rhombohedral LiNi (R-3m) was studied in MS0 (remark: doubtful: the average over energy may be far from the value at the Fermi level itself, and can even change the other way), where its mean density of states in a window of roughly ±0.2 eV centred on E_F equals 0.700 states/eV per atom.
tetragonal ZnIn2 (I4/mcm) was studied in WC, where its mean density of states in a window of roughly ±0.2 eV centred on E_F equals 0.373 states/eV per atom.
rhombohedral V4Mo (R-3m) (pressure: 12 GPa) was studied in BEEF-vdW, where its mean density of states in a window of roughly ±0.2 eV centred on E_F equals 1.359 states/eV per atom.
tetragonal ZrGaSe (P4/nmm) was studied in SCAN+rVV10, where its mean density of states in a window of roughly ±0.2 eV centred on E_F equals 0.483 states/eV per atom.
Within PBEsol, MnNi5 (Cmmm) is found to have a mean density of states in a window of roughly ±0.2 eV centred on E_F of 1.168 states/eV per atom, a spin polarization P close to the Fermi level of -19.17 %, an arithmetic mean of the Voigt and Reuss shear moduli of 105.8 GPa, a Young's modulus (Voigt–Reuss–Hill average) of 271.6 GPa, a maximum local spin moment of 3.046 Bohr magnetons and a polycrystalline Poisson's ratio ν (Hill average) of 0.284.
NbW2S4Te2 (Cm) (at 4.5 GPa) was studied in rVV10, where its mean density of states in a window of roughly ±0.2 eV centred on E_F equals 0.446 states/eV per atom.
L12 TaIr3 (Pm-3m) (at 8 GPa) was studied in r2SCAN, where its mean density of states in a window of roughly ±0.2 eV centred on E_F equals 0.301 states/eV per atom and its average v_F equals 6.869 10⁵ m/s.
Within r2SCAN+rVV10, tetragonal SrPtAl2Si (I4mm) is found to have a mean density of states in a window of roughly ±0.2 eV centred on E_F of 0.344 states/eV per atom.
tetragonal PtRuNi2Si2 (P4mm) was studied in r2SCAN, where its mean density of states in a window of roughly ±0.2 eV centred on E_F equals 0.655 states/eV per atom.
MgAu2Al (P4/mmm) was studied in r2SCAN+SOC, where its mean density of states in a window of roughly ±0.2 eV centred on E_F equals 0.248 states/eV per atom and its average v_F equals 12.21 10⁵ m/s.
Within WC, trigonal RbLiZnF6 (P312) (remark: doubtful: a missing or small moment may come from starting with too little spin, or none) is found to have a mean density of states in a window of roughly ±0.2 eV centred on E_F of 1.627 states/eV per atom.
Within r2SCAN, tetragonal Ti2VSi2 (P4/mbm) is found to have a mean density of states in a window of roughly ±0.2 eV centred on E_F of 0.495 states/eV per atom.